DFT results

[r²SCAN] H_i defect in amorphous In-Zn oxide, cation ratio In:Zn = 1:2, S6 (156-atom structural model) (remark: a learned potential made the glass; the activation energy is too high, to judge by measurements): long-range migration barrier from the lowest-energy site, charge state +1 = 1.28 eV
[HSE06] an O vacancy in amorphous In-Ga-Zn oxide (In:Ga:Zn = 2:1:2), 161-atom sample no. 1 (remark: a learned potential made the glass; not checked against measurements; corrected for the glass's own relaxation): long-range migration barrier from the lowest-energy site, charge state +2 = 1.30 eV
[r²SCAN] interstitial H in amorphous InGaZnO4 (cooled at 270 K/ps), 168-atom sample no. 1 (remark: a learned potential made the glass; the activation energy is too high, to judge by measurements): long-range migration barrier from the lowest-energy site, charge state +1 = 1.42 eV
[r²SCAN] vacant O site in amorphous In–Ga–Zn oxide (In:Ga:Zn = 1:1:2), S3 (162-atom structural model) (remark: a learned potential made the glass; not checked against measurements): long-range migration barrier from the lowest-energy site, charge state +2 = 1.45 eV
[r²SCAN] O-vacancy defect in an a-In-Zn-O film composition of In:Zn = 1:3 (atomic), S1 (153-atom structural model) (remark: a learned potential made the glass; not checked against measurements): long-range migration barrier from the lowest-energy site, charge state +2 = 0.90 eV
[HISS] H interstitial in amorphous In-Ga-Zn-O (In:Ga:Zn = 1:1:4), S1 (156-atom structural model) (remark: a learned potential made the glass; the activation energy is too high, to judge by measurements; the highest saddle's energy is only estimated): long-range migration barrier from the lowest-energy site, charge state +1 = 1.35 eV
[HISS] H interstitial in amorphous In-Ga-Zn-O (In:Ga:Zn = 1:3:6), S6 (154-atom structural model) (remark: a learned potential made the glass; the activation energy is too high, to judge by measurements): long-range migration barrier from the lowest-energy site, charge state +1 = 1.25 eV
[DD-PBE0] interstitial H in amorphous In-Ga-Zn oxide (In:Ga:Zn = 2:1:3), 162-atom sample no. 5 (remark: a learned potential made the glass; the activation energy is too high, to judge by measurements): long-range migration barrier from the lowest-energy site, charge state +1 = 1.52 eV